We ran r²SCAN on RuIrCu (space group No. 129) and found that its V/N is 13 Å³ per atom.
We ran r²SCAN+rVV10 on AuSn4As2 (space group P-1) and found that its V/N is 25 Å³ per atom.